| Formula | Symmetry | Functional | Result |
|---|---|---|---|
| Ni3Si4Ti2 | Cmce, No. 64 | DFT (r2SCAN) | nearest-neighbour bond length d(Ni–Si) 2.25 Å; nearest-neighbour bond length d(Ti–Si) 2.68 Å |
| TlCu(BF4)2 | R-3 | DFT (r2SCAN) | nearest-neighbour bond length d(B–F) 1.40 Å; nearest-neighbour bond length d(Cu–F) 2.25 Å; nearest-neighbour bond length d(Tl–F) 2.93 Å |
| AsRhY2 | Amm2, No. 38 | DFT (r2SCAN) | nearest-neighbour bond length d(Rh–As) 2.80 Å; nearest-neighbour bond length d(Y–Rh) 2.90 Å |
| AgAlZn | P3m1, No. 156 | DFT (r2SCAN) | Zn–Zn nearest-neighbor distance 2.64 Å; nearest-neighbour bond length d(Ag–Zn) 2.75 Å; nearest-neighbour bond length d(Ag–Al) 2.77 Å |
| AsLaOZn | R-3m, No. 166 | DFT (r2SCAN) | nearest-neighbour bond length d(La–O) 2.39 Å; nearest-neighbour bond length d(Zn–As) 2.48 Å |
| NaLiReCl6 | P-31c | DFT (r2SCAN) | nearest-neighbour bond length d(Re–Cl) 2.37 Å; nearest-neighbour bond length d(Li–Cl) 2.54 Å; nearest-neighbour bond length d(Na–Cl) 2.82 Å |
| TlCaTaS4 | P21/m | r²SCAN+rVV10 | nearest-neighbour bond length d(Ta–S) 2.25 Å; nearest-neighbour bond length d(Ca–S) 2.88 Å; nearest-neighbour bond length d(Tl–S) 3.14 Å |
| BaRhZn3 | Pm-3m, No. 221 | DFT (r2SCAN) | nearest-neighbour bond length d(Rh–Zn) 2.43 Å; nearest-neighbour bond length d(Ba–Zn) 3.44 Å |
| SrIrF6·2H2O | P21/c, No. 14 | DFT (r2SCAN) | nearest-neighbour bond length d(O–H) 0.97 Å; nearest-neighbour bond length d(H–F) 1.73 Å; nearest-neighbour bond length d(Ir–F) 1.91 Å; nearest-neighbour bond length d(Sr–F) 2.44 Å |
| Ba2Cu2PaSe5 | C2/m, No. 12 | r²SCAN+rVV10 | nearest-neighbour bond length d(Cu–Se) 2.43 Å; nearest-neighbour bond length d(Pa–Se) 2.84 Å; nearest-neighbour bond length d(Ba–Se) 3.18 Å |
| Bi2Na3O6Sc | C2/m, No. 12 | DFT (r2SCAN) | nearest-neighbour bond length d(Sc–O) 2.16 Å; nearest-neighbour bond length d(Bi–O) 2.38 Å; nearest-neighbour bond length d(Na–O) 2.41 Å |
| Ag3SnZn | P21/m, No. 11 | DFT (r2SCAN) | Zn–Zn nearest-neighbor distance 2.57 Å; nearest-neighbour bond length d(Ag–Zn) 2.67 Å; nearest-neighbour bond length d(Ag–Sn) 2.82 Å |